Simulation summary

r²SCAN+rVV10 run on TiN/o-Hf₀.₅Zr₀.₅O₂/TiN stack in short circuit ((001)-oriented Pca2_1 film, Ti-terminated (111) electrodes), 8 cation planes thick, ordered alloy, rock-salt TiN strained to fit the film, abrupt single-domain model, polarization counted from cubic fluorite, with 1/2 O removed and 1/2 N added for each outermost cation at its top interface, polarized away from the top interface, planes counted from the interface that the polarization points away from (remark: not checked against measurements; the film became distorted at an interface) finished: out-of-plane polar cation–anion displacement δz in cation plane 2 = 0.24 Å, out-of-plane polar cation–anion displacement δz in cation plane 3 = 0.26 Å, out-of-plane polar cation–anion displacement δz in cation plane 4 = 0.26 Å, out-of-plane polar cation–anion displacement δz in cation plane 5 = 0.25 Å, out-of-plane polar cation–anion displacement δz in cation plane 6 = 0.25 Å, out-of-plane polar cation–anion displacement δz in cation plane 7 = 0.17 Å
r²SCAN+rVV10 run on TiN/o-HfO₂/TiN stack in short circuit ((001)-oriented Pca2_1 film, Ti-terminated (111) electrodes), 8 cation planes thick, rock-salt TiN strained to fit the film, abrupt single-domain model, polarization counted from cubic fluorite, with 1/2 O removed for each outermost cation at its top interface, polarized away from the top interface, planes counted from the interface that the polarization points away from (remark: not checked against measurements) finished: out-of-plane polar cation–anion displacement δz in cation plane 2 = 0.27 Å, out-of-plane polar cation–anion displacement δz in cation plane 3 = 0.28 Å, out-of-plane polar cation–anion displacement δz in cation plane 4 = 0.29 Å, out-of-plane polar cation–anion displacement δz in cation plane 5 = 0.29 Å, out-of-plane polar cation–anion displacement δz in cation plane 6 = 0.29 Å, out-of-plane polar cation–anion displacement δz in cation plane 7 = 0.29 Å
r²SCAN+rVV10 run on ferroelectric o-phase (Pca21) Hf₀.₅Zr₀.₅O₂ (001) layer between two grounded V (110) contacts, 8 cation planes thick, ordered alloy, bcc V strained to fit the film, abrupt single-domain model, polarization counted from cubic fluorite, polarized from bottom to top, with one O moved from the film's outermost layer into the electrode at the top interface, one per 79 Å², neutral cell, planes counted from the interface that the polarization points away from (remark: not checked against measurements) finished: out-of-plane polar cation–anion displacement δz in cation plane 2 = 0.26 Å, out-of-plane polar cation–anion displacement δz in cation plane 3 = 0.27 Å, out-of-plane polar cation–anion displacement δz in cation plane 4 = 0.27 Å, out-of-plane polar cation–anion displacement δz in cation plane 5 = 0.27 Å, out-of-plane polar cation–anion displacement δz in cation plane 6 = 0.27 Å, out-of-plane polar cation–anion displacement δz in cation plane 7 = 0.26 Å
r²SCAN+rVV10 run on RuO₂/o-HfO₂/RuO₂ stack in short circuit ((001)-oriented Pca2_1 film, O-terminated (100) electrodes), 8 cation planes thick, rutile RuO2 strained to fit the film, abrupt single-domain model, polarization counted from cubic fluorite, polarized from bottom to top, with one O moved from the film's outermost layer into the electrode at the bottom interface, one per 79 Å², neutral cell, planes counted from the interface that the polarization points away from (remark: not checked against measurements; an electrode reconstructed) finished: out-of-plane polar cation–anion displacement δz in cation plane 2 = 0.22 Å, out-of-plane polar cation–anion displacement δz in cation plane 3 = 0.24 Å, out-of-plane polar cation–anion displacement δz in cation plane 4 = 0.24 Å, out-of-plane polar cation–anion displacement δz in cation plane 5 = 0.24 Å, out-of-plane polar cation–anion displacement δz in cation plane 6 = 0.23 Å, out-of-plane polar cation–anion displacement δz in cation plane 7 = 0.23 Å
r²SCAN+rVV10 run on ferroelectric o-phase (Pca21) Hf₀.₅Zr₀.₅O₂ (001) layer between two grounded W (110) contacts, 8 cation planes thick, ordered alloy, bcc W strained to fit the film, single domain, polarization counted from cubic fluorite, with Sn in place of all the outermost cations at its top interface, polarized away from the top interface, planes counted from the interface that the polarization points away from (remark: not checked against measurements; an interface reacted) finished: out-of-plane polar cation–anion displacement δz in cation plane 2 = 0.25 Å, out-of-plane polar cation–anion displacement δz in cation plane 3 = 0.27 Å, out-of-plane polar cation–anion displacement δz in cation plane 4 = 0.27 Å, out-of-plane polar cation–anion displacement δz in cation plane 5 = 0.28 Å, out-of-plane polar cation–anion displacement δz in cation plane 6 = 0.28 Å, out-of-plane polar cation–anion displacement δz in cation plane 7 = 0.28 Å
r²SCAN+rVV10 run on ZrN/o-ZrO₂/ZrN stack in short circuit ((001)-oriented Pca2_1 film, N-terminated (111) electrodes), 8 cation planes thick, rock-salt ZrN strained to fit the film, single domain, polarization counted from cubic fluorite, planes counted from the interface that the polarization points away from (remark: not checked against measurements; the electrode is strained by up to 6.2%; an electrode reconstructed; an interface reacted) finished: out-of-plane polar cation–anion displacement δz in cation plane 2 = 0.26 Å, out-of-plane polar cation–anion displacement δz in cation plane 3 = 0.25 Å, out-of-plane polar cation–anion displacement δz in cation plane 4 = 0.25 Å, out-of-plane polar cation–anion displacement δz in cation plane 5 = 0.26 Å, out-of-plane polar cation–anion displacement δz in cation plane 6 = 0.26 Å, out-of-plane polar cation–anion displacement δz in cation plane 7 = 0.22 Å
r²SCAN+rVV10 run on a shorted capacitor of polar (Pca21) Hf0.5Zr0.5O2 (001) between Nb-ended NbN(111) electrodes, 8 cation planes thick, ordered alloy, rock-salt NbN strained to fit the film, abrupt single-domain model, polarization counted from cubic fluorite, polarized from bottom to top, with one O moved from the film's outermost layer into the electrode at the bottom interface, one per 79 Å², neutral cell, planes counted from the interface that the polarization points away from (remark: not checked against measurements; an electrode reconstructed; the defect may be spread over several sites) finished: out-of-plane polar cation–anion displacement δz in cation plane 2 = 0.25 Å, out-of-plane polar cation–anion displacement δz in cation plane 3 = 0.26 Å, out-of-plane polar cation–anion displacement δz in cation plane 4 = 0.26 Å, out-of-plane polar cation–anion displacement δz in cation plane 5 = 0.26 Å, out-of-plane polar cation–anion displacement δz in cation plane 6 = 0.26 Å, out-of-plane polar cation–anion displacement δz in cation plane 7 = 0.25 Å
r²SCAN+rVV10 run on ferroelectric o-phase (Pca21) Hf₀.₅Zr₀.₅O₂ (001) layer between two grounded Mo (110) contacts, 8 cation planes thick, ordered alloy, bcc Mo strained to fit the film, single domain, polarization counted from cubic fluorite, with Sn in place of all the outermost cations at its top interface, polarized toward the top interface, planes counted from the interface that the polarization points away from (remark: not checked against measurements; an interface reacted) finished: out-of-plane polar cation–anion displacement δz in cation plane 2 = 0.28 Å, out-of-plane polar cation–anion displacement δz in cation plane 3 = 0.29 Å, out-of-plane polar cation–anion displacement δz in cation plane 4 = 0.30 Å, out-of-plane polar cation–anion displacement δz in cation plane 5 = 0.30 Å, out-of-plane polar cation–anion displacement δz in cation plane 6 = 0.30 Å, out-of-plane polar cation–anion displacement δz in cation plane 7 = 0.30 Å